{"formula": "Ir3Rh", "case": "(111) film, about 9 Å thick", "xc": "LDA (VWN)", "remark": "doubtful", "density of states within about 0.2 eV of the Fermi level [states/eV per atom]": 1.141}
{"formula": "Sc3Ir2Zn", "sg": "P4/mmm, tetragonal", "xc": "r2SCAN+D3(BJ)-ATM", "remark": "doubtful", "density of states within about 0.2 eV of the Fermi level [states/eV per atom]": 0.274}